DFT results

Calculations on the gas-phase reaction Ge(dmae)2 → Ge(dmae) + dmae (dmae: 2-dimethylaminoethoxo) with PBE0-D3(BJ) yield a Ge-O bond length to the leaving ligand in the reactant of 1.871 angstrom, a Ge-N bond length to the leaving ligand in the reactant of 2.396 angstrom, a total Wiberg-Mayer bond order to the leaving ligand of 1.00, a q_Bader(LG), reactant (LG = leaving group) of -0.62 e and an electronic dissociation energy to frozen fragments of 421 kJ mol⁻¹.

Calculations on the reaction Si-CH3 + H2O → Si-OH + CH4 of one molecule with one Si-CH3 bond in amorphous hydrogenated silicon carbide (a-SiC:H) containing 42 at.% hydrogen (Si40C44H60 model) (at one 1.88 Å bond picked for a low transition state, with the attacked Si bonded to 2 C and 2 Si, and the leaving C to 3 H and 1 Si at angles of 108°, 109° and 114° to the bond) with rev-vdW-DF2 on r2SCAN+rVV10 geometries (remark: barely checked against measurements; the glass is a bond-switching model; probably about 0.2 eV too low, to judge by coupled cluster on molecules) yield a saddle-point energy (isolated molecule + pristine glass taken as zero) of 1.54 eV and a transition-state energy above the molecule's lowest state beside the bond of 1.59 eV.